First-principles data

InGaZnO4 (R3m) with Mn on 11.1% of the Zn sites (1.4×10²¹ cm⁻³) (crystal with Ga and Zn in separate layers, periodic array of neutral dopants, at the undoped r2SCAN lattice) was studied in r2SCAN meta-GGA (remark: not checked against measurements), where its ⟨Δa/a⟩ expected on full cell relaxation equals 0.124 %, its strain along the c axis if the cell were allowed to relax equals 0.130 %, its lattice strain ε_⊥c for an unconstrained cell equals 0.122 %, its (Δa/a)/N_dopant equals 0.91 Å^3 and its calculated ΔE_g from dopant-induced strain only equals -0.015 eV.